First-principles data

BaSiP2O8 in C2/m, As substituting for P, 1 in 8; r2SCAN (remark: doubtful: the cell isn't fully relaxed); substitution energy: 4.2 eV